Computed values

| formula | case | functional | remark | result |
|---|---|---|---|---|
| bare α-Al2O3(0001) | Al atom (in C4H10AlO; bonded to O and C, and to 3 O of the surface) of reacted AlMe2(OiPr) (split into C4H10AlO (on Al and O) and CH3 (on Al)), coverage 0.73 per nm² | r2SCAN ΔSCF on r2SCAN+rVV10 geometries | not checked against measurements; other products may be lower | ΔE_b(Al 2p3/2) relative to the Al site with bonds to O and 2 C in an isolated Me2Al(OiPr) molecule 0.57 eV; initial-state part of the Al 2p3/2 shift (relative to Al bonded to O and 2 C in gaseous AlMe2(OiPr)) 1.77 eV; final-state (screening) part of the Al 2p3/2 shift (relative to Al bonded to O and 2 C in gaseous AlMe2(OiPr)) -1.20 eV |
| bare RuAl(110) | surface Al atom (bonded to 6 Ru and 4 Al, and to Si of the adsorbate; 0.1 Å below the adsorbate-free surface's top heavy atom) beside reacted SiMeCl3 (split into CH3Si (on Al and Ru) and 3 × Cl (on Al and Ru)), coverage 1.00 per nm² | RPBE ΔSCF on r2SCAN+rVV10 geometries | its lab check passed, but had no case like this; other products may be lower | Al 2p3/2 binding energy shift relative to the substrate peak 0.32 eV |
| bare NiAl(110) | surface Al atom (bonded to 6 Ni and 2 Al, and to N of the adsorbate; 0.2 Å above the adsorbate-free surface's top heavy atom; one of 2 alike) beside intact adsorbed SiH(NMe2)3, coverage 1.08 per nm² | r2SCAN ΔSCF on r2SCAN+rVV10 geometries | its lab check passed, but had no case like this; at best metastable, as a reacted form is lower | Al 2p3/2 binding energy shift relative to the substrate peak 0.25 eV; Al 2p3/2 BE shift from the substrate line (initial-state part only) 0.43 eV; Al 2p3/2 final-state shift vs. the substrate line -0.18 eV |
| AlN(0001) with three NH2 and one NH3 per four outermost Al atoms, one on each | surface Al atom (bonded to 3 N, and to F of the adsorbate; 1.9 Å below the adsorbate-free surface's top heavy atom) beside reacted XeF2 (split into Xe (with no bond to the surface), F (with no bond to the surface) and F (on Al)), surface coverage 1.00 nm⁻² | PBEsol ΔSCF on r2SCAN+rVV10 geometries | its lab check passed, but had no case like this; the slab has an unscreened polarization field; the slab's own field lowers the top's lines by roughly 0.55 eV against the substrate's; other products may be lower | Al 2p3/2 binding energy shift relative to the substrate peak -0.08 eV |